DFT results

According to HSE06-D3(BJ)//r2SCAN+rVV10, the etch reaction AlF3(s) + 3 HCOOH(g) → Al(HCOO)3(g) + 3 HF(g) of AlF3 bulk phase in R-3c (remark: only r2SCAN+rVV10 has a lab check's verdict) has an overall reaction energy per atom removed of 2.98 eV.
According to ωB97M-V//r2SCAN+rVV10, the reaction Hf* + 4 F* + 2 NH3(g) → Hf vacancy + HfF2(NH2)2(g) + 2 HF(g) at a top Hf atom (originally bonded to already come out onto the surface, 6.3 Å from its site, and has 6 F) on fluorinated m-HfO2(-111) with 18.3 F/nm² (reconstructed surface, 1.31 nm² cell) (remark: r2SCAN+rVV10 missed its lab check on which materials etch; the surface has many rebuilt forms, and lower ones may exist; the surface is metastable, as it has a lower form) has an overall reaction energy per atom removed of 5.26 eV.
At the RPBE//r2SCAN+rVV10 level, the reaction Ga* + 3 F* + 2 Hhfac(g) → GaF(hfac)2(g) + 2 HF(g) at the added Ga atom (originally bonded to 6 F) on GaF3(01-12) + 1 GaF3 unit (simulation cell with a 2.01 nm² cross-section parallel to the surface) (remark: r2SCAN+rVV10 missed its lab check on which materials etch) shows an overall reaction energy per atom removed of 0.56 eV.
According to rev-vdW-DF2//r2SCAN+rVV10, the reaction Sc* + 3 F* + 3 CH4(g) → Sc vacancy + Sc(CH3)3(g) + 3 HF(g) at a top Sc atom (originally bonded to 5 F) on ScF3(100) surface at its five-coordinated site (simulation cell with a 1.62 nm² cross-section parallel to the surface) (remark: r2SCAN+rVV10 missed its lab check on which materials etch; the vacancy's form may be peculiar to r2SCAN+rVV10) has an overall reaction energy per atom removed of 13.05 eV.
At the RPBE//r2SCAN+rVV10 level, the reaction Al* + 3 F* + Ga(NMe2)3(g) → Al vacancy + AlF2(NMe2)(g) + GaF(NMe2)2(g) at a top Al atom (originally bonded to 4 F and 2 O) on amorphous AlOF model (reconstructed surface, 1.39 nm² cell) (remark: r2SCAN+rVV10 missed its lab check on which materials etch; one site of one small amorphous model) shows an overall reaction energy per atom removed of 3.05 eV.
According to RPBE//r2SCAN+rVV10, the reaction Co* + 2 Cl* + HI(g) → Co vacancy + CoClI(g) + HCl(g) at a top Co atom (originally bonded to 5 Cl) on (10-14) CoCl2 surface (simulation cell with a 1.49 nm² cross-section parallel to the surface) (remark: r2SCAN+rVV10 missed its lab check on which materials etch) has an overall reaction energy per atom removed of 0.67 eV.
According to rev-vdW-DF2//r2SCAN+rVV10, the etch reaction InF3(s) + 2 CH4(g) → InF(CH3)2(g) + 2 HF(g) of InF3 bulk phase in R-3c (remark: only r2SCAN+rVV10 has a lab check's verdict) has an overall reaction energy per atom removed of 4.14 eV.
According to rev-vdW-DF2//r2SCAN+rVV10, the etch reaction Cu(s) + HCl(g) + 2 PMe3(g) → CuCl(PMe3)2(g) + 0.5 H2(g) of bulk Cu in Fm-3m (remark: only r2SCAN+rVV10 has a lab check's verdict) has an overall reaction energy per atom removed of -1.05 eV.
According to r2SCAN+rVV10, the reaction In* + 3 F* + SiBr4(g) → In vacancy + InF2Br(g) + SiFBr3(g) at a top In atom (originally bonded to 3 O and 3 F) on fluorinated bixbyite In2O3(111), F areal density 3.4 × 10¹⁴ cm⁻² (simulation cell with a 1.78 nm² cross-section parallel to the surface) (remark: this method missed its lab check on which materials etch) has an overall reaction energy per atom removed of 5.21 eV.
According to HSE06-D3(BJ)//r2SCAN+rVV10, the reaction Ga* + 3 F* + 3 SiI4(g) → Ga vacancy + GaI3(g) + 3 SiFI3(g) at a top Ga atom (originally bonded to 3 F and 2 O) on fluorine-passivated β-Ga2O3(010) with 11.6 fluorine atoms per nm² (simulation cell with a 1.37 nm² cross-section parallel to the surface) (remark: r2SCAN+rVV10 missed its lab check on which materials etch; the surface is metastable, as it has a lower form) has an overall reaction energy per atom removed of 1.18 eV.
According to r2SCAN+rVV10, the etch reaction NiCl2(s) + dmpe(g) → NiCl2(dmpe)(g) (dmpe = 1,2-bis(dimethylphosphino)ethane) of NiCl2 bulk phase in R-3m (remark: another spin state is close in energy) has an overall reaction energy per atom removed of -0.53 eV.
According to RPBE//r2SCAN+rVV10, the etch reaction LaCl3(s) + 2 iPrOH(g) → LaCl(OiPr)2(g) + 2 HCl(g) of LaCl3 bulk phase in P63/m (remark: only r2SCAN+rVV10 has a lab check's verdict) has an overall reaction energy per atom removed of 2.54 eV.
According to RPBE//r2SCAN+rVV10, the reaction La* + 3 F* + Sn(acac)2(g) → La vacancy + LaF2(acac)(g) + SnF(acac)(g) at a top La atom (originally bonded to 9 F) on (0001) LaF3 surface (simulation cell with a 1.33 nm² cross-section parallel to the surface) (remark: r2SCAN+rVV10 missed its lab check on which materials etch) has an overall reaction energy per atom removed of 2.24 eV.
At the r2SCAN+rVV10 level, the etch reaction ZrF4(s) + 4 CH4(g) → Zr(CH3)4(g) + 4 HF(g) of ZrF4 bulk phase in C2/c shows an overall reaction energy per atom removed of 12.60 eV.
According to RPBE//r2SCAN+rVV10, the reaction Hf* + 4 F* + Ga(NMe2)3(g) → Hf vacancy + HfF3(NMe2)(g) + GaF(NMe2)2(g) at a top Hf atom (originally bonded to 6 F) on (100) HfF4 surface (simulation cell with a 1.52 nm² cross-section parallel to the surface) (remark: r2SCAN+rVV10 missed its lab check on which materials etch) has an overall reaction energy per atom removed of 1.07 eV.
According to ωB97M-V//r2SCAN+rVV10, the reaction Mg* + 2 Cl* + PEt3(g) → Mg vacancy + MgCl2(PEt3)(g) at a top Mg atom (originally bonded to 5 Cl) on (10-14) MgCl2 surface (simulation cell with a 1.56 nm² cross-section parallel to the surface) (remark: not checked against measurements) has an overall reaction energy per atom removed of 2.18 eV.
According to ωB97M-V//r2SCAN+rVV10, the reaction Zr* + 4 F* + 2 Hacac(g) → Zr vacancy + ZrF2(acac)2(g) + 2 HF(g) at a top Zr atom (originally bonded to 6 F) on (-111) crystal plane of beta-phase ZrF4, as a surface (simulation cell with a 1.80 nm² cross-section parallel to the surface) (remark: r2SCAN+rVV10 missed its lab check on which materials etch) has an overall reaction energy per atom removed of 2.14 eV.
According to HSE06-D3(BJ)//r2SCAN+rVV10, the reaction Cu* + 2 Hhfac(g) → Cu vacancy holding 2 H + Cu(hfac)2(g) at a top Cu atom (originally bonded to 3 O) on bare CuO(111) (1.39 nm² cell) (remark: r2SCAN+rVV10 missed its lab check on which materials etch; another spin state is close in energy; r2SCAN+rVV10 distorts this crystal's cell) has an overall reaction energy per atom removed of -0.87 eV.
At the HSE06-D3(BJ)//r2SCAN+rVV10 level, the etch reaction ZnCl2(s) + 2 Hacac(g) → Zn(acac)2(g) + 2 HCl(g) of ZnCl2 bulk phase in Pna21 (remark: only r2SCAN+rVV10 has a lab check's verdict) shows an overall reaction energy per atom removed of 1.97 eV.
According to HSE06-D3(BJ)//r2SCAN+rVV10, the etch reaction LiF(s) + Hacac(g) → Li(acac)(g) + HF(g) of LiF bulk phase in Fm-3m (remark: only r2SCAN+rVV10 has a lab check's verdict) has an overall reaction energy per atom removed of 2.36 eV.
According to rev-vdW-DF2//r2SCAN+rVV10, the reaction Ir* + 2 HCl(g) + 3 CO(g) → IrCl2(CO)3(g) + H2(g) at the added Ir atom (originally bonded to 3 Ir) on Ir(111) carrying one adatom (simulation cell with a 1.59 nm² cross-section parallel to the surface) (remark: not checked against measurements; its electronic state is in doubt) has an overall reaction energy per atom removed of -3.31 eV.
At the RPBE//r2SCAN+rVV10 level, the reaction Sn* + 4 F* + CH4(g) → Sn vacancy + SnF3(CH3)(g) + HF(g) at a top Sn atom (originally bonded to 6 F) on (001) SnF4 surface (simulation cell with a 1.65 nm² cross-section parallel to the surface) (remark: r2SCAN+rVV10 missed its lab check on which materials etch) shows an overall reaction energy per atom removed of 1.73 eV.
According to RPBE//r2SCAN+rVV10, the reaction Zr* + 4 F* + 3 Zn(C2H5)2(g) → Zr vacancy + ZrF(C2H5)3(g) + 3 ZnF(C2H5)(g) at a top Zr atom (originally bonded to already come out onto the surface, 6.4 Å from its site, and has 6 F) on fluorinated m-ZrO2(-111) with 18.0 F/nm² (reconstructed surface, 1.33 nm² cell) (remark: r2SCAN+rVV10 missed its lab check on which materials etch; the surface has many rebuilt forms, and lower ones may exist; the surface is metastable, as it has a lower form) has an overall reaction energy per atom removed of 4.73 eV.
At the rev-vdW-DF2//r2SCAN+rVV10 level, the reaction Ca* + 2 F* + 2 CH4(g) → Ca vacancy + Ca(CH3)2(g) + 2 HF(g) at a top Ca atom (originally bonded to 7 F) on (111) CaF2 surface (simulation cell with a 1.52 nm² cross-section parallel to the surface) (remark: r2SCAN+rVV10 missed its lab check on which materials etch) shows an overall reaction energy per atom removed of 11.40 eV.